With RPBE//r2SCAN+rVV10, we obtain for initially bare TiN(100), after adsorbing 5.6 O per nm² (0.71 nm² cell) (remark: a rebuilt layer, which a real surface needn't reach) a vacuum level relative to the Fermi level of 4.50 eV and a Φ(modified) − Φ(unmodified) of 1.86 eV. With PBEsol (partly with r2SCAN force constants) + T-matrix, we obtain for Ag on C's site in 3C-SiC in F-43m (charge +3) (remark: not checked against measurements; the defect's scattering is probably a little low; a weak resonance can come from the cell's size; from a small supercell, whose images affect the defect strongly) a phonon frequency at the scattering resonance of 2.1 THz. With r2SCAN+rVV10, we obtain for a free-standing (101) film of 5 cation layers cut from tetragonal (P42/nmc) HfO2 (indexed on a 3.6 × 3.6 × 5.2 Å cell, with 3 H2O taken up on each face per 45 Å² cell) (remark: not checked against measurements; it may have no barrier to the lower form; sensitive to the arrangement of H; only metastable) an absolute vacuum-level difference between the two surfaces of 0.00 eV and an ionization energy shift with respect to the bare film (referenced to the bulk band edge, average of both faces) of -1.26 eV. With transition-state theory on r2SCAN+rVV10, we obtain for the reaction SnH4(g) → SnH3* + H* (dissociative adsorption) at two neighbouring atoms of a step's edge (bare Si and bare Si) on otherwise H-covered Si(001)-2×1 with unrebonded SB steps (4.73 nm² cell) (remark: this method missed its lab check on barriers; a barrierless path may exist; a spin crossing wasn't calculated; its electronic state is in doubt) a log₁₀ of the rate of crossing the barrier from the gas, per free site, in s⁻¹, at p = 1 Torr and T = 400 °C of 4.5, a log₁₀ of the rate of crossing the barrier from the gas, per free site, in s⁻¹, at p = 1 Torr and T = 600 °C of 4.2, a log₁₀ of the rate of crossing the barrier from the gas, per free site, in s⁻¹, at p = 1 Torr and T = 800 °C of 4.2 and a log₁₀ of the rate of crossing the barrier from the gas, per free site, in s⁻¹, at p = 1 Torr and T = 1000 °C of 4.1. With ωB97M-V/SMD//B3LYP-D4 with no outer waters and a literature proton hydration energy, we obtain for the acid ionization C6H10N3O2⁺(aq) ⇌ H⁺(aq) + C6H9N3O2(aq) (ligand, in any protonation state: L-histidinate) (remark: this method missed its lab check; the method's mean absolute error on like measurements is 3.0 log units) a pKa (25 °C) of 4.1 and a standard free energy of reaction (ΔG°_r, 25 °C) of 23.4 kJ/mol. With ωB97M-V//ωB97X-D3(BJ), we obtain for H⁺ elimination from AsH(OH)⁺ in vacuum to yield As(OH) (remark: not checked against measurements) a reaction energy for dissociation at 0 K of 8.01 eV. Calculations on the reaction HfCpCl3 → Hf(C5H5)Cl2* + Cl* (HfCpCl3 = trichloro(cyclopentadienyl)hafnium) on amorphous MoO3 with 4.1 OH per nm² (a model of molybdenum's native oxide) (1.46 nm² cell, gas at 10 Pa) with transition-state theory on optB88-vdW//r2SCAN+rVV10 (remark: r2SCAN+rVV10 missed its lab check on sticking probabilities; from a constrained structure, not a true saddle; one patch of a glass that a learned potential made; the product can fall back, so it assumes a further step that takes 1 s; with estimated vibrations) yield a log10 of the net turnover frequency in s⁻¹ at 150 °C, neglecting competing reactions of -2.0, a log10 of the net turnover frequency in s⁻¹ at 250 °C, neglecting competing reactions of -4.5, a log10 of the net turnover frequency in s⁻¹ at 350 °C, neglecting competing reactions of -6.2 and a log10 of the net turnover frequency in s⁻¹ at 450 °C, neglecting competing reactions of -7.4. With r2SCAN-D4//ωB97X-D3(BJ), we obtain for the dipolar dissociation (DD) channel e⁻ + SiF(OH) → [OH]⁻ + [SiF]⁺ + e⁻ (gas phase) (remark: not checked against measurements) a 0 K thermochemical threshold energy of 11.31 eV. Calculations on Pt on Al's site at the coherent twin boundary on (111) in cubic Al in Fm-3m with r2SCAN (VASP) (remark: this method missed its lab check) yield a Δγ per 1% of sites (dilute random solution estimate) of 4.4 mJ/m². With harmonic transition-state theory on optB88-vdW//rev-vdW-DF2, we obtain for the reaction MoO2I* → MoO2* + I* on Mo(110) (remark: the same calculation in rev-vdW-DF2 missed its lab check on barriers; a bond is so stretched that an adsorbate may be little more than its pieces) a log₁₀ of the forward rate constant kf (s⁻¹) at 200 °C of 11.4, a log₁₀ of the forward rate constant kf (s⁻¹) at 300 °C of 11.5 and a log₁₀ of the forward rate constant kf (s⁻¹) at 400 °C of 11.6. Calculations on B-doped Si3Ge (P-4m2, 2.08% of Si sites substituted, 7.5×10²⁰ cm⁻³) (ordered alloy, periodic array of neutral dopants, site beside 4 Si, at the undoped r2SCAN lattice, site symmetry -42m, no spin-orbit coupling) with HSE06 on r2SCAN geometries (remark: not checked against measurements; another form is close in energy, and other methods may prefer it) yield a number of mobile holes per impurity atom of 1. With rev-vdW-DF2//r2SCAN+rVV10, we obtain for the etch step (*N)SnF3 + HF(g) + H2O(g) → *NH + H2O(g) + SnF4(g) (HF breaking the last Sn-N back bond, with H2O as the proton's relay; once the site has reacted with 2 HF; Sn in place of the reacting Si atom; the site also has a dative bond to *NH; the site also has a dative bond to *NH2) on β-Si3N4(0001) surface with 6.0 NH2 groups and 6.0 NH groups per nm² (1.50 nm² cell) (remark: r2SCAN+rVV10 missed its lab check on barriers; a higher saddle may lie on the way; the saddle covers only part of the step) a reaction barrier measured from the adsorbed initial state of 1.29 eV, a TS energy relative to isolated reactants of 0.08 eV, an E(TS) − E(adsorbed products) of 1.63 eV and an effective activation energy Ea,eff (largest rise from any state to any subsequent state, desorption included) of 2.69 eV.